DFT results

Zr3HfO8 (Amm2) | SCAN | electron effective mass m*: 0.87 m_e
ScGaB2N4 (P-42m) | PBEsol | electron effective mass m*: 1.12 m_e
Li2TaNbO6 (R3) | PBE (remark: doubtful) | electron effective mass m*: 1.24 m_e
Li2AsPS6 (Cm), +1% biaxial strain in the (100) plane | r2SCAN | electron effective mass m*: 2.30 m_e
GaAl2As3 (P3m1), -1.6% uniaxial strain along [1-100] | LDA (remark: doubtful) | electron effective mass m*: 0.08 m_e
SnGe3SSe3 (Pm), +3% uniaxial strain along [001] | LDA | electron effective mass m*: 0.24 m_e
K2MgHfO4 (C2/m), +2% uniaxial strain along [001] | WC | electron effective mass m*: 0.78 m_e
löllingite-type RuAs2, +2% biaxial strain in the (001) plane | r2SCAN | electron effective mass m*: 0.69 m_e
ThHf2O6 (P-31m) | r2SCAN (remark: doubtful: two programs disagree under PBEsol) | electron effective mass m*: 1.68 m_e
LaScO3 (P3m1) | SCAN | electron effective mass m*: 1.00 m_e
HfO2 (P42/nmc), -2.4% biaxial strain in the (100) plane | PBEsol | electron effective mass m*: 0.76 m_e
YScInN3 (Imm2) | optB88-vdW | electron effective mass m*: 0.41 m_e
ZrGeSi2O8 (Cmm2) | PBE | electron effective mass m*: 0.50 m_e
GeSiO4 (P321) | vdW-DF-cx | electron effective mass m*: 0.90 m_e
AuAsP2O7 (C2) | PBE | electron effective mass m*: 1.52 m_e
Al3As2Sb (Cm) | PBE+D4 | electron effective mass m*: 0.11 m_e
SrMgOS (R3m), at 16 GPa | PBEsol | electron effective mass m*: 0.46 m_e
In2GaAlO6 (P-6m2) | PW91 | electron effective mass m*: 0.21 m_e
CdZnTe2 (P-4m2) | PBEsol+U | electron effective mass m*: 0.08 m_e
Na2TaNbO6 (P4/mmm) | mBJ (remark: doubtful) | electron effective mass m*: 0.53 m_e
Na4Au2SbAs (Amm2), +1.5% biaxial strain in the (100) plane | PBE (remark: doubtful) | electron effective mass m*: 0.13 m_e
Zn2Sn3O8 (C2/m), at 3 GPa | PBEsol | electron effective mass m*: 0.23 m_e
InGaAlN3 (Imm2), +1.2% biaxial strain in the (001) plane | PBEsol | electron effective mass m*: 0.15 m_e
K2LiVS4 (Fddd), -1% biaxial strain in the (001) plane | PBEsol+U | electron effective mass m*: 1.81 m_e
PbHfO3 (Amm2), +2.4% biaxial strain in the (100) plane | r2SCAN | electron effective mass m*: 0.36 m_e
SnGeSe2, freestanding sheet, +2% biaxial strain in its plane | revTPSS (remark: doubtful) | electron effective mass m*: 0.19 m_e
AlPO4 (I-4), -1.5% biaxial strain in the (001) plane | LDA | electron effective mass m*: 0.56 m_e
Li5BiO (F-43m), at 2 GPa | PBE+D3(BJ) | electron effective mass m*: 0.05 m_e
Sc4InN5 (R-3m) | r2SCAN | electron effective mass m*: 0.41 m_e
Y3In5N8 (Cmm2) | LDA | electron effective mass m*: 0.18 m_e
PbSi5N8 (Pm) | PBE | electron effective mass m*: 0.56 m_e
GeSb2S4 (R3m) | r2SCAN (remark: doubtful: the gap is so narrow that the bands may be inverted) | electron effective mass m*: 0.63 m_e